First-principles data

CdHg2Zn2S5 in Imm2, +1.5% biaxial strain in the (010) plane | Stillinger-Weber (force field) | atomic volume: 23.3 Å^3/atom
NiSi2 in Fm-3m, uniaxial strain ∥ [001]: -3% | r²SCAN | DOS within ~0.2 eV of EF: 0.270 states/eV per atom | average electron speed at the Fermi level: 6.547 10⁵ m/s